DFT results

Y3Sc3InN7 (R3m, rhombohedral) (+1.5% (0001) biaxial strain, out-of-plane dimension fixed) was studied in PET-OMat-S (machine-learned potential), where its strain-induced change in total energy equals 7.515 meV/atom and its mean in-plane stress σ_∥ (positive = tensile) equals 5.984 GPa.

Within MACE-MPA-0 (machine-learned potential), TaWN2 (Pmm2, orthorhombic) (-1.5% biaxial strain parallel to (001)) is found to have a strain-induced change in total energy of 10.63 meV/atom and a mean in-plane stress σ_∥ (positive = tensile) of -11.22 GPa.

Within SevenNet-l3i5 (machine-learned potential), ZnGeCSe (I212121, orthorhombic) (+4.5% (100) biaxial strain, out-of-plane dimension fixed) is found to have a strain-induced change in total energy of 38.03 meV/atom and a mean in-plane stress σ_∥ (positive = tensile) of 7.125 GPa.

Cu3HgC (Pm-3m, cubic) (+2.4% biaxial strain parallel to (001)) was studied in MACE-MPA-0 (machine-learned potential), where its strain-induced change in total energy equals 8.408 meV/atom and its mean in-plane stress σ_∥ (positive = tensile) equals 4.184 GPa.

Cd5ZnSSe5 (Pm, monoclinic) (+1.2% [010] uniaxial strain) was studied in PBE, where its strain-induced change in total energy equals 0.474 meV/atom and its uniaxial stress (tension positive) equals 0.533 GPa.

A sheet of TiSnSSe3 (uniaxially strained by +2% along a shortest lattice vector, transverse dimensions unchanged) was studied in LDA (remark: doubtful), where its strain-induced change in total energy equals 2.936 meV/atom.

HfMoN2 (P-6, hexagonal) (+3% [0001] uniaxial strain, lateral dimensions fixed) was studied in MACE-MPA-0 (machine-learned potential), where its strain-induced change in total energy equals 10.62 meV/atom and its uniaxial stress (tension positive) equals 9.290 GPa.

Ba3Ti2SnO9 (Cmmm, orthorhombic) (-2% biaxial strain parallel to (001)) was studied in PBE, where its strain-induced change in total energy equals 11.33 meV/atom and its mean in-plane stress σ_∥ (positive = tensile) equals -6.705 GPa.

Within LDA, ordered Ge0.25Si0.75 (R3m, rhombohedral) (+1.5% biaxial strain parallel to (0001)) is found to have a strain-induced change in total energy of 5.974 meV/atom and a mean in-plane stress σ_∥ (positive = tensile) of 3.104 GPa.

Within MACE-MPA-0 (machine-learned potential), Zn4S2SeTe (Pmm2, orthorhombic) (-2% biaxial strain parallel to (010)) is found to have a strain-induced change in total energy of 6.091 meV/atom and a mean in-plane stress σ_∥ (positive = tensile) of -2.111 GPa.

Within PBEsol, Ag (silver) (R-3m, rhombohedral) (-3% [1-100] uniaxial strain) (remark: doubtful) is found to have a strain-induced change in total energy of 5.773 meV/atom.

Within PBE, Hf3Zr3Ti2O16 (C2, monoclinic) (-1% biaxial strain parallel to (010)) is found to have a strain-induced change in total energy of 2.657 meV/atom and a mean in-plane stress σ_∥ (positive = tensile) of -3.589 GPa.

Within PET-OMAD-S (machine-learned potential), δ-AuSn (-2% [1-100] uniaxial strain) is found to have a strain-induced change in total energy of 1.855 meV/atom and a uniaxial stress (tension positive) of -1.248 GPa.

Sr2RuSnO6 (C2/m, monoclinic) (-1% biaxial strain parallel to (100)) was studied in MACE-MPA-0 (machine-learned potential), where its strain-induced change in total energy equals 2.191 meV/atom and its mean in-plane stress σ_∥ (positive = tensile) equals -2.677 GPa.

HfSi3CGe3 (Pmm2, orthorhombic) (-3% biaxial strain parallel to (100)) was studied in PBEsol, where its strain-induced change in total energy equals 18.20 meV/atom and its mean in-plane stress σ_∥ (positive = tensile) equals -4.926 GPa.

Tl2ZnZrS4 (C2/m, monoclinic) (+3% (001) biaxial strain, out-of-plane dimension fixed) was studied in PET-MAD-S 1.6 (machine-learned potential), where its strain-induced change in total energy equals 10.29 meV/atom and its mean in-plane stress σ_∥ (positive = tensile) equals 2.154 GPa.